First-principles data

According to PBEsol ΔSCF on r²SCAN+rVV10 geometries, a surface O atom (bonded to H and Zn, and to Si of the adsorbate; donating an H bond to O; 0.6 Å above the adsorbate-free surface's top heavy atom) beside intact adsorbed SiF4 on hydroxylated wurtzite ZnO(0001), with 5.6 bridging OH per nm² (coverage 0.92 per nm²) (remark: its lab check passed, but had no case like this; the slab has an unscreened polarization field; the slab's own field lowers the top's lines by roughly 0.2 eV against the substrate's; a bond of the surface opens) has an O 1s core-level binding energy (CLBE, from the surface's pre-adsorption vacuum level, aligned to one measured peak) of 535.49 eV and an O 1s BE shift from the substrate signal of 1.96 eV. At the PBEsol ΔSCF on r²SCAN+rVV10 geometries level, a surface O atom (bonded to 2 Al, and to Si of the adsorbate; level with the adsorbate-free surface's top heavy atom; one of 2 alike) beside the adsorbed product of the step O-H* + O-SiHCl2* → (O)2SiHCl* + HCl (earlier: SiHCl3 binds at O-H and loses Cl as HCl) on α-Al$_2$O$_3$ (0001) (hydroxylated, bridging OH: 15.3 nm⁻²) (surface concentration Γ = 0.73 nm⁻²) (remark: its lab check passed, but had no case like this; the product may have lower forms) shows an O 1s core-level binding energy (CLBE, from the surface's pre-adsorption vacuum level, aligned to one measured peak) of 535.19 eV and an O 1s BE shift from the substrate signal of 0.84 eV. According to PBEsol ΔSCF on r²SCAN+rVV10 geometries, a surface O atom (bonded to Si, and to Ru of the adsorbate; 1.1 Å below the adsorbate-free surface's top heavy atom; one of 2 alike) beside the adsorbed product of the step O-H* + O-Ru(EtCp)* → (O)2Ru* + EtCpH (earlier: Ru(EtCp)(dmpd) binds at O-H and loses dmpd as Hdmpd; dmpd = 2,4-dimethylpentadienyl) on amorphous SiO$_2$ with 4.1 OH groups/nm² (surface concentration Γ = 0.69 nm⁻²) (remark: its lab check passed, but had no case like this; one small patch, and a learned potential made the glass; the surface is metastable, as it has a lower form; the product may have lower forms) has an O 1s core-level binding energy (CLBE, from the surface's pre-adsorption vacuum level, aligned to one measured peak) of 536.76 eV and an O 1s BE shift from the substrate signal of -1.40 eV. At the r²SCAN ΔSCF on r²SCAN+rVV10 geometries level, an O atom (bonded to H and O) of intact adsorbed H2O2 on adsorbate-free W(110) (surface concentration Γ = 0.88 nm⁻²) (remark: its lab check passed, but had no case like this; at best metastable, as a reacted form is lower) shows a BE(O 1s) relative to the Fermi edge with single-line experimental calibration of 531.11 eV.